a 5-atom Sn cluster on Rh(111), lowest form found, unreacted with the surface
functional: PBEsol
remark: the same calculation in r2SCAN+rVV10 missed its lab check
binding energy per atom against isolated adatoms (positive if bound): 0.09 eV
energy to detach one atom as an isolated adatom: 0.07 eV
energy to split into adsorbed clusters of 3 and 2 atoms: 0.10 eV

rutile SnO2 (P42/mnm), Co on Sn's site, charge 0, spin 1/2, about D2h symmetry
functional: HSE06
net spin on all the Co atoms: 1.17 electrons
net spin on all the O atoms: -0.17 electrons
net spin on all the Sn atoms: 0.00 electrons

Si0.5Ge0.5(100)-(2×1), with one F on each dimer atom, etch step (*Si)SiF3 + F(g) → *Si• + SiF4(g) (F• breaking the last Si-Si back bond; once the site has reacted with 2 F2), at a site where one Si atom starts bonded to F at 1.56, F at 1.58, F at 1.59, Si at 2.34 Å, 1.22 nm² cell
functional: rev-vdW-DF2//r2SCAN+rVV10
remark: r2SCAN+rVV10 missed its lab check on barriers; its electronic state is in doubt; no saddle was found; one random arrangement of the alloy; semilocal DFT tends to lower or remove radicals' barriers
overall barrier (largest rise from any state to a later one, desorption included): 0.38 eV

reaction (MeCp)* → cyclo[C(CH2)CHCHCHCH]* + H* on Si-terminated ZrSi2(021) (axes c < a < b)
functional: rev-vdW-DF2
remark: this method missed its lab check
activation barrier from the adsorbed reactant: 1.03 eV

monolayer of WS2, one impact of a neutral 5 eV Cl atom, incident along the normal, on a line that passes 0.49 Å from S at the top and 1.42 Å from W 1.6 Å below the top, slab at 0 K
functional: PBEsol molecular dynamics
remark: not checked against measurements; one trajectory, not a mean
greatest depth of the Cl (below the host's highest atom, negative above it): -1.31 Å
greatest recoil energy of any of the slab's atoms: 2.60 eV

interstitial H near the interface of Al2O3 on cation-terminated In0.5Ga0.5As(001), 7.3 Å into the In0.5Ga0.5As from interface 1, the upper cation-terminated (001) face of In0.5Ga0.5As against Al2O3, bonded to 1 As at charge +1, bonded to 1 Ga at charge -1
functional: HISS
remark: one site in one model; shallow levels aren't counted
stable charge across the gap of In0.5Ga0.5As: 1 e

[Ge(C6H4O2)(H2O)](aq), trigonal pyramidal, singlet, ligand bound by 2 phenolic O; ligand, in any protonation state: catecholate
functional: B3LYP-D4/C-PCM with no outer waters
highest harmonic wavenumber: 3798 cm-1

Zr substituting for Ni at the Σ5 (210)[001] symmetric tilt grain boundary in CsCl-type NiAl, one Zr atom per 0.37 nm² of boundary, pulled along its normal at 0 K with the lateral lattice held, 88-site bicrystal 5.7 Å across at its narrowest with boundaries 14 Å apart, strain counted from the clean bicrystal's length, tension positive
functional: RPBE
remark: a rearranged structure's, as it has already given way in part
normal stress (at 12% strain): 7.5 GPa
normal stress (at 15% strain): 10.5 GPa
normal stress (at 16.5% strain): 11.7 GPa
normal stress (at 17.25% strain): 12.2 GPa
normal stress (at 18% strain): 9.6 GPa

SiO2 (amorphous, OH coverage 4.1 nm⁻²), reaction O-H* + Si2Cl6 → O-SiCl3* + SiHCl3 (first ligand exchange; SiCl3 = trichlorosilyl), 1.45 nm² cell
functional: rev-vdW-DF2//r2SCAN+rVV10
remark: r2SCAN+rVV10 missed its lab check on barriers; a lower path may exist; one patch of a glass that a learned potential made
activation barrier (from the adsorbed state): 1.55 eV
transition-state energy (relative to the separated reactants): 0.87 eV
reverse barrier (from the adsorbed products): 2.74 eV
overall barrier (largest rise from any state to a later one, desorption included): 1.55 eV

manganese substituting for cobalt at the coincidence interface between Si-terminated CoSi2(111) and Ta-terminated WC-type TaN(0001), one solute atom per 0.86 nm², matched at 7:12 surface cells, rotated by 10.9°, TaN strained by -2.2% and -2.2%
functional: PBEsol
remark: the same calculation in r2SCAN missed its lab check; an idealized interface, with no sites tried inside the TaN; the conductor would break within itself first
Rice-Wang change in the work of separation per solute atom (negative if embrittling) (solute on the TaN fracture surface): 2.13 eV

clean GaN (10-10) facet, reaction Ga(CH3)3(g) → Ga(CH3)2* + CH3* (dissociative adsorption; Ga(CH3)2 goes to the N atom and CH3 to the In atom) at two bonded surface atoms (bare In and bare N), 1.32 nm² cell
functional: RPBE//r2SCAN+rVV10
remark: not checked against measurements
adsorption energy before reaction (negative if bound): -0.34 eV
reaction energy (from the separated reactants to the product): -1.53 eV

4H-SiC (P63mc), Mg on Si's site next to Si on C's site, on the hexagonal site of Si and the quasi-cubic site of C, net spin 1 μB at charge +1 and 0 μB at charge 0, in a metastable form at charge 0
functional: HSE06 + one-dimensional multiphonon theory
remark: it has rearranged away from the named sites; one charge is never the lowest (negative U); near or past the s-wave limit, so it only shows fast capture; depends on where the coupling is taken; such values missed their lab check badly, and real capture can be far faster
direct multiphonon capture cross-section at 300 K (hole capture at charge 0): 1.3e-14 cm²
direct multiphonon capture cross-section at 150 K (hole capture at charge 0): 1.4e-14 cm²
direct multiphonon capture cross-section at 450 K (hole capture at charge 0): 1.4e-14 cm²
direct multiphonon capture coefficient at 300 K (hole capture at charge 0): 1.2e-07 cm³/s
activation energy of the capture cross-section near 300 K (hole capture at charge 0): 0.00 eV

RhSi (Pnma), Sb interstitial migration, axes b < a < c
functional: optB86b-vdW on r2SCAN geometries
remark: not checked against measurements
migration barrier (along [010]): 2.58 eV
migration barrier (within the (100) plane): 2.70 eV
migration barrier (in all three dimensions): 2.85 eV
solution energy at the highest saddle (against bulk Sb): 6.10 eV

monoclinic O2Zr, C dopant on an O site adjacent to an Al dopant on a Zr site (C_O–Al_Zr), charge +2, spin 1/2, on the O site with 3 Zr at a mean 2.09 Å, about C1 symmetry, nucleus: Zr with 7 O at 2.03 to 2.36 Å, 3.41 Å from the atom with the most spin
functional: r2SCAN on HSE06 geometries
quadrupole coupling eQVzz/h of ⁹¹Zr: -36.6 MHz
net spin on the atom (in its Voronoi cell): 0.012 electrons

the reaction MoO2F2* → MoOF2* + O* on Mo(110) precovered with 10.7 CO per nm², 1.12 nm² cell
functional: harmonic transition-state theory on r2SCAN+rVV10//rev-vdW-DF2
remark: the same calculation in rev-vdW-DF2 missed its lab check on clean surfaces' barriers; the layer rearranges into a higher form than its reference, and a lower one may exist; may be too fast, as any rise to the separated fragments isn't counted
log10 of the forward rate constant in s⁻¹ (200 °C): -1.3
log10 of the forward rate constant in s⁻¹ (300 °C): 1.0
log10 of the forward rate constant in s⁻¹ (400 °C): 2.7

pair of neutral Lu and Hg atoms in vacuum, lowest electronic state found, classical scattering by the repulsive part of the potential, Lu striking Hg at rest, by laboratory energy
functional: scalar-relativistic r2SCAN
remark: not checked against measurements
nuclear stopping cross section (at 187 eV): 521 eV Å²
nuclear stopping cross section (at 562 eV): 1020 eV Å²
nuclear stopping cross section (at 1872 eV): 2040 eV Å²
nuclear stopping cross section (at 5617 eV): 3610 eV Å²